With DFT-PBEsol, we obtain for tetragonal HfNiGe2 [No. 129] a bulk modulus K of 139 GPa.
With optB88-vdW, we obtain for Mg3Ti3In2 [Amm2] a theoretical VBM–CBM gap of 0.00 eV.
Calculations on orthorhombic Ga3InNAs3 [No. 38] with GFN1-xTB (tight binding) yield an average volume per atom of 21.3 Å³/atom.
With SevenNet-0 (machine-learned potential), we obtain for BaNi2Sn2O7 [I4/mmm] (remark: not the ground state) an isotropic shear modulus μ (Hill approximation) of 65.07 GPa, a modulus of elasticity (Hill average) of 170.8 GPa, a second-order elastic constant C11 of 250.1 GPa, a second-order elastic constant C12 of 107.8 GPa, a second-order elastic constant C13 of 102.8 GPa and a second-order elastic constant C33 of 237.6 GPa.